First-principles data

crystal, system, functional, remark, initial-state Bader charge of C (no core hole) [e], "Bader charge on C in the core-hole state, including the charge of the hole [e]", Bader electrons gained by the adsorbate upon core-hole creation (overestimates the charge transfer)
α-cristobalite SiO2(101) surface with 4.9 single silanol groups per nm², "C atom (in C4H10AlO4; bonded to H, O and 2 C) of the adsorbed product of the step O-AlMe(OiPr)* + O3 → O-Al(OiPr)(OOOMe)* (earlier: AlMe2(OiPr) monomer binds at O-H and loses Me as CH4), surface coverage 0.61 nm⁻²", r²SCAN on r²SCAN+rVV10 geometries, the product may have lower forms, 0.58, -0.55, 0.08